DFT results

Within GGA-PBEsol, orthorhombic yttrium scandium oxide YSc$_{2}$O$_{4}$ (Cmcm) is found to have a ρ of 4.95 g/cm³, an energy relative to competing phases of 11 meV per atom and an electronic density of states at the Fermi level N(E$_{F}$) of 0.15 per eV per atom. NbRe5Te8 (P1) (temperature: 600, bands: hse06, carriers: holes, doping: 19) was studied in perturbation theory (r2SCAN), where its AMSET input high-frequency relative permittivity equals 15.9. Within HSE06+D3, orthorhombic AsSiTe (Pnna) is found to have a calculated E$_{gap}$ of 1.63 eV. Within TASK, trigonal magnesium zinc arsenide MgZn$_{2}$As$_{2}$ (P$\bar{3}$m1) is found to have a calculated min. direct gap minus E$_{g}$ (TASK mGGA) of 0.45 eV. Within r2SCAN+U, BaV2Si4O12 (C2/m) is found to have a rigidity modulus of 51 GPa and a Young's modulus (Y) of 132 GPa. A (20$\bar{2}$1) slab of hexagonal Ba-Ag-Au-Cd compound BaAg$_{3}$AuCd (P$\bar{6}$m2) was studied in r²SCAN, where its surface energy σ equals 0.70 J/m². Within HSE06 with spin-orbit coupling where it matters, at 300 K, GeS2 (P42/nmc) is found to have a valence-band DOS effective mass m$_{d}$* from HSE06 of 6.57 m0. monoclinic ordered In$_{0.25}$Ga$_{0.75}$S (P2$_{1}$/m) (temperature: 300) was studied in HSE06, where its maximum directional lattice thermal conductivity κ$_{lat}$ at T = 300 K (BTE with HSE06 force constants) equals 16.04 W/(m·K), its Tr(κ$_{L}$)/3 of the isotope-pure crystal at 300 K from the phonon Boltzmann equation with HSE06 equals 7.26 W/(m·K), its 4ph share of the total scattering rate of heat-carrying phonons at 300 K (HSE06 phonon BTE) equals 7.0 %, its mean free path above which phonons carry half of the heat at 300 K (Boltzmann transport, HSE06) equals 91.6 nm, its lattice contribution to the a-axis thermal conductivity at 300 K (HSE06 + BTE) equals 2.63 W/(m·K) and its HSE06-BTE κ$_{l}$ ∥ b at 300 K equals 16.04 W/(m·K). orthorhombic lanthanum lutetium oxide LaLuO$_{3}$ (Pnma) was studied in r²SCAN, where its volume per atom equals 14.6 Å3/atom. Li3Mo2N4 (P-6m2) was studied in r²SCAN, where its formation energy equals -0.74 eV atom⁻¹. tetragonal platinum selenide PtSe (P4$_{2}$/m) was studied in r²SCAN, where its formation energy equals -0.38 eV atom⁻¹. SiC (Pnnm) (carriers: holes, per-atom: 0.05) was studied in r²SCAN, where its r2SCAN T$_{c}$ for p-type doping of 0.05 holes per atom equals 0.0 K, its r2SCAN-based critical temperature for superconductivity in anisotropic theory under p-type doping of 0.05 holes per atom equals 0.0 K, its e-ph coupling parameter for 0.05 doped holes per atom using the r²SCAN functional equals 0.26 and its logarithmic average frequency of the Eliashberg function α²F(ω) from r2SCAN with 0.05 doped holes per atom equals 54.2 meV. When SiC (phase not stated) is measured, the superconducting temperature is 1.4 K (heavily boron-doped). orthorhombic thorium ruthenium boride ThRu$_{2}$B$_{2}$ (Fddd) was studied in r²SCAN, where its transport spin polarisation P$_{t}$ (negative for minority spin) equals 0.00 %, its smallest principal value of the plasma frequency tensor equals 2.89 eV, its largest principal value of the plasma frequency tensor equals 4.11 eV, its ρ$_{0λ}$ equals 21.3 10⁻¹⁶ Ω m², its (ρλ)_min (best transport axis) equals 15.3 10⁻¹⁶ Ω m² and its resistivity–mean free path product along the least favorable axis equals 28.6 10⁻¹⁶ Ω m². Within r²SCAN, monoclinic Ca$_{2}$FGa$_{2}$InO$_{12}$Si$_{3}$ (P2$_{1}$/m) is found to have an electron density-of-states effective mass of 0.45 m0, a valence-band DOS effective mass of 4.31 m0, a minimum interband spacing to the next-higher band over near-edge electron states of 1.47 eV, a m*$_{e}$ along the lightest axis of 0.42 m0, a maximum directional electron effective mass of 0.52 m0 and an energy of the lowest opposite-spin conduction state above the conduction band minimum of 0.00 eV. Within G0W0 with spin-orbit coupling, rhombohedral F$_{2}$MoO$_{2}$ (R3c) is found to have a calculated E$_{gap}$ of 6.05 eV. The (111) surface of TaRu3C (Pm-3m) was studied in r²SCAN, where its workfunction equals 5.10 eV. monoclinic sodium vanadium oxide NaV$_{4}$O$_{9}$ (Pc) was studied in r2SCAN+U, where its formation energy equals -2.40 eV atom⁻¹. Within HSE06, cubic NiP2 (Pa-3) is found to have a ρ of 5.07 g/cm³ and an energy relative to competing phases of 58 meV per atom. When NiP2 (Pa-3) is measured, the density is 4.7 g/cm³ (pyrite). Within r²SCAN, the (21-31) surface of PtB (P63/mmc) is found to have a surface energy σ of 0.50 J/m². Within r²SCAN, cubic cobalt sulfide Co$_{3}$S$_{4}$ (Fd$\bar{3}$m) is found to have a highest magnetic moment on any atom of 2.02 Bohr magnetons, a net magnetization of 0.00 T and an energy of the lowest non-ferromagnetic order relative to the ferromagnetic state of -123 meV per magnetic atom. Within r2SCAN+U, monoclinic AgCaNiO$_{6}$Re (P2$_{1}$) is found to have a formation energy of -1.83 eV atom⁻¹. Mn3Sb (Cmcm) was studied in r²SCAN, where its highest magnetic moment on any atom equals 4.16 Bohr magnetons, its net magnetization equals 0.00 T, its abs(P(E$_{F}$)) equals 0.00 % and its energy of the lowest non-ferromagnetic order relative to the ferromagnetic state equals -126 meV per magnetic atom. hexagonal ClLiMgS$_{4}$Ta$_{2}$ (P$\bar{6}$c2) was studied in r²SCAN, where its calculated E$_{gap}$ equals 0.83 eV. Within r²SCAN, a (001) slab of monoclinic lithium niobium oxide LiNb$_{3}$O$_{8}$ (P2$_{1}$/c) is found to have a surface energy σ of 0.74 J/m².